Computed values

| crystal | symmetry | case | method | result |
|---|---|---|---|---|
| Rb2AgRhH6 | P-3m1 | -4.5% biaxial strain in the (0001) plane, other dimensions held | r²SCAN+D3(BJ)-ATM | energy difference ΔE with respect to the unstrained lattice 11.26 meV/atom; mean biaxial stress (tension positive) -2.800 GPa |
| wurtzite ZnS | P63mc | +2.25% shear strain between [0001] and [1-100] | PBEsol | energy difference ΔE with respect to the unstrained lattice 0.869 meV/atom; σ_shear 0.643 GPa |
| PdNiRh4La2B2 | I4/mmm | uniaxial strain ε = -3% along [001] | MACE-MPA-0 (machine-learned potential) | energy difference ΔE with respect to the unstrained lattice 7.947 meV/atom; axial stress under uniaxial loading (tensile positive) -5.550 GPa |
| CoMn | Pm-3m | +3.6% biaxial strain in (110), no Poisson relaxation | MEAM (force field) | energy difference ΔE with respect to the unstrained lattice 32.86 meV/atom; mean biaxial stress (tension positive) 11.70 GPa |
| Au3RbSi | R3m | biaxially strained by +0.5% in the (11-20) plane | LDA | energy difference ΔE with respect to the unstrained lattice 0.266 meV/atom; mean biaxial stress (tension positive) 0.453 GPa |
| SiGeCl4 | Pmn21 | +3% biaxial strain in the (100) plane | r²SCAN+D3(BJ) | energy difference ΔE with respect to the unstrained lattice 2.342 meV/atom; mean biaxial stress (tension positive) 0.405 GPa |
| ordered Ga0.75Al0.25N | P-43m | +2.4% biaxial strain in (001), no Poisson relaxation | PET-OMat-S (machine-learned potential) | energy difference ΔE with respect to the unstrained lattice 15.25 meV/atom; mean biaxial stress (tension positive) 8.439 GPa |
| Bi3S3O2 | I4/mmm | uniaxial strain ε = -1.5% along [100] | rVV10 | energy difference ΔE with respect to the unstrained lattice 1.373 meV/atom; axial stress under uniaxial loading (tensile positive) -1.356 GPa |
| Ga2ZnO4 spinel | - | uniaxial strain ε = -0.5% along [111] | PET-OMat-S (machine-learned potential) | energy difference ΔE with respect to the unstrained lattice 0.215 meV/atom; axial stress under uniaxial loading (tensile positive) -1.273 GPa |
| TiGeO4 | Cmmm | uniaxial strain ε = +0.75% along [001] | BLYP | energy difference ΔE with respect to the unstrained lattice 0.630 meV/atom; axial stress under uniaxial loading (tensile positive) 2.501 GPa |
| Cu2CdGeSeTe3 | Cm | +1.5% biaxial strain in the (001) plane, other dimensions held | MACE-MPA-0 (machine-learned potential) | energy difference ΔE with respect to the unstrained lattice 3.801 meV/atom; mean biaxial stress (tension positive) 1.389 GPa |
| anatase HfO2 | I4_1/amd | uniaxial strain ε = -1% along [001] | r²SCAN | energy difference ΔE with respect to the unstrained lattice 0.740 meV/atom; axial stress under uniaxial loading (tensile positive) -1.542 GPa |
| MgCdS2 | P-4m2 | -1.2% biaxial strain in the (001) plane | mBEEF | energy difference ΔE with respect to the unstrained lattice 1.498 meV/atom; mean biaxial stress (tension positive) -0.744 GPa |
| B3As2Sb | I-4m2 | sheared by +2.25% between the [001] and [110] axes | PET-OMAD-S (machine-learned potential) | energy difference ΔE with respect to the unstrained lattice 2.556 meV/atom; σ_shear 2.425 GPa |
| fluorite-type Al2Pt | - | uniaxial strain ε = -2.4% along [111] | MEAM (force field) | energy difference ΔE with respect to the unstrained lattice 8.024 meV/atom; axial stress under uniaxial loading (tensile positive) -6.282 GPa |
| Sc2CuLiSe4 | I-42m | sheared by +3.6% between the [100] and [001] axes | PET-OMat-S (machine-learned potential) | energy difference ΔE with respect to the unstrained lattice 1.264 meV/atom; σ_shear 0.449 GPa |